Computed values

According to r2SCAN, an O atom (bonded to 2 In and 1 Zn; 1.69 Å from the defect) at an O vacancy (charge +2; the missing O was bonded to 3 In and 1 Zn; nearest metals In at 2.2 Å, In at 2.4 Å, In at 2.8 Å, In at 3.3 Å and Zn at 3.5 Å) in low-density non-crystalline InGaZnO4 (mass density 5.53 g/cm³) (remark: not checked against measurements; a learned potential made the glass; includes a lasting rearrangement of the glass; without the cell's charged background, about 0.2 eV higher per unit of positive charge; with the core hole its sign may differ) has an initial-state contribution to the O 1s binding energy shift from the average over O atoms in the defect-free film of -0.07 eV and an O 1s BE shift (initial state only, same atom, defective minus pristine) of 0.15 eV. According to r2SCAN, an O atom (bonded to 3 In and 1 Zn; 3.14 Å from the defect) at an O vacancy holding two H (charge +2; as one H on metal and a hydroxyl; the missing O was bonded to 2 In and 2 Zn; nearest metals Zn at 1.9 Å, In at 2.0 Å, In at 2.3 Å, Zn at 3.0 Å and Zn at 3.5 Å) in amorphous In-Zn-O with In:Zn = 1:2 (remark: not checked against measurements; a learned potential made the glass; without the cell's charged background, about 0.2 eV higher per unit of positive charge; with the core hole its sign may differ) has an initial-state contribution to the O 1s binding energy shift from the average over O atoms in the defect-free film of 0.14 eV and an O 1s BE shift (initial state only, same atom, defective minus pristine) of 0.20 eV. At the r2SCAN level, an O atom (bonded to 3 In and 1 Ga; 3.07 Å from the defect) at an O vacancy (charge 0; the missing O was bonded to 2 Ga and 1 Zn; nearest metals Zn at 1.5 Å, Ga at 1.6 Å, Ga at 2.3 Å, Ga at 2.5 Å and Ga at 3.4 Å) in amorphous In-Ga-Zn-O (In:Ga:Zn = 2:1:1) (remark: not checked against measurements; a learned potential made the glass; with the core hole its sign may differ) shows an initial-state contribution to the O 1s binding energy shift from the average over O atoms in the defect-free film of 0.26 eV and an O 1s BE shift (initial state only, same atom, defective minus pristine) of -0.17 eV. According to r2SCAN, an O atom (bonded to 3 Ga; 3.71 Å from the defect) at an O vacancy (charge 0; the missing O was bonded to 3 Ga; nearest metals Ga at 1.3 Å, Ga at 1.7 Å, Ga at 3.0 Å, Ga at 3.2 Å and Ga at 3.3 Å) in a-Ga2O3 (remark: not checked against measurements; a learned potential made the glass; includes a lasting rearrangement of the glass; with the core hole its sign may differ) has an initial-state contribution to the O 1s binding energy shift from the average over O atoms in the defect-free film of 0.69 eV and an O 1s BE shift (initial state only, same atom, defective minus pristine) of 0.43 eV. At the r2SCAN level, an O atom (bonded to 1 In, 1 Ga and 1 Zn; 3.21 Å from the defect) at an O vacancy (charge 0; the missing O was bonded to 2 Ga and 1 Zn; nearest metals Ga at 1.4 Å, Ga at 1.6 Å, Zn at 1.7 Å, Ga at 3.1 Å and Ga at 3.5 Å) in amorphous In-Ga-Zn-O (In:Ga:Zn = 1:1:4) (remark: not checked against measurements; a learned potential made the glass; with the core hole its sign may differ) shows an initial-state contribution to the O 1s binding energy shift from the average over O atoms in the defect-free film of -0.27 eV and an O 1s BE shift (initial state only, same atom, defective minus pristine) of 0.04 eV.